With HSE06 on r2SCAN geometries, we obtain for Si on the C sublattice at the Si-terminated core of the 90° basal-plane Shockley partial in carborundum (space group P63mc, no. 186) (4H polytype, Burgers vector 1/3⟨1-100⟩, line along ⟨11-20⟩, glide plane (0001), core structure: glide set, with the single-period reconstruction, one defect per 12.3 Å of line) (remark: the same calculation in r2SCAN missed its lab check in Si) a segregation energy to the dislocation with EF at VBM + 0.76 eV, sign chosen so that positive means attraction of 2.94 eV and a segregation energy to the dislocation with EF at VBM + 2.61 eV, sign chosen so that positive means attraction of 2.38 eV.
With dielectric-dependent r2SCAN hybrid on r2SCAN geometries, we obtain for substitutional Hf on the Si site at the 90° Shockley partial dislocation in elemental silicon (space group Fd-3m, no. 227) (Burgers vector 1/6⟨112⟩, line along ⟨110⟩, glide plane (111), core structure: glide set, with the double-period reconstruction, one defect per 15.4 Å of line) (remark: the same calculation in r2SCAN missed its lab check) an Eb to the dislocation (q = 0, Eb > 0 attractive) of 1.17 eV.